r²SCAN+rVV10 gives rhombohedral Y$_{8}$CAs$_{3}$Te$_{4}$ (space group R-3m, rhombohedral) an As 4p-band center vs. E$_{F}$ (occupied states) of -3.21 eV, a Te 5s orbital occupancy per atom of 1.6, a Te 5s-band center vs. E$_{F}$ (occupied states) of -12.26 eV, a Te 5p orbital occupancy per atom of 4.6 and a Te 5p-band center vs. E$_{F}$ (occupied states) of -3.87 eV.
r²SCAN+rVV10 predicts that PrSbTe (space group P4/nmm) has a Te 5s-band center vs. E$_{F}$ (occupied states) of -10.56 eV, a Te 5p orbital occupancy per atom of 4.5 and a Te 5p-band center vs. E$_{F}$ (occupied states) of -2.16 eV.
r²SCAN+rVV10 predicts that KCuAm2Se4 (space group Cmcm) has an Am 5f-band center vs. E$_{F}$ (occupied states) of -0.63 eV, a Se 4p orbital occupancy per atom of 4.6 and a Se 4p-band center vs. E$_{F}$ (occupied states) of -2.67 eV.
DFT-r2SCAN predicts that monoclinic Tl$_{2}$CoCr$_{2}$Se$_{6}$ (space group C2/m, monoclinic) has a Cr 3d-band center vs. E$_{F}$ (occupied states) of -2.10 eV, a Se 4p orbital occupancy per atom of 4.5 and a Se 4p-band center vs. E$_{F}$ (occupied states) of -2.86 eV.
DFT-r2SCAN gives tetragonal PaCuP$_{2}$ (space group I4/mmm, tetragonal) a P 3p-band center vs. E$_{F}$ (occupied states) of -4.18 eV.
r²SCAN+rVV10 predicts that monoclinic Ba$_{2}$In$_{2}$As$_{3}$ (space group C2/m, monoclinic) has an As 4s-band center vs. E$_{F}$ (occupied states) of -10.49 eV, an As 4p orbital occupancy per atom of 4.2 and an As 4p-band center vs. E$_{F}$ (occupied states) of -2.50 eV.
r²SCAN+rVV10 gives Y2SnAs (space group Cmcm) an As 4s-band center vs. E$_{F}$ (occupied states) of -10.65 eV, an As 4p orbital occupancy per atom of 4.0 and an As 4p-band center vs. E$_{F}$ (occupied states) of -2.59 eV.
r²SCAN+U+rVV10 predicts that Tl2AgMnBr6 (space group C2/m, #12) has a Mn 3d-band center vs. E$_{F}$ (occupied states) of -3.87 eV, a Br 4p orbital occupancy per atom of 5.4 and a Br 4p-band center vs. E$_{F}$ (occupied states) of -2.18 eV.